Crystal, Symmetry, Method, ħω_p [eV], Fermi velocity v_F (rms) [×10⁵ m/s], λ × ρ_0 [×10⁻¹⁶ Ω m²], "ω_p,min [eV]", Plasma frequency along the direction where it is highest [eV], ρλ product along the best axis [×10⁻¹⁶ Ω m²]
Ca2MnRh4P3, #115, r²SCAN, 2.25, 3.01, 32.1, 1.35, 2.58, 24.5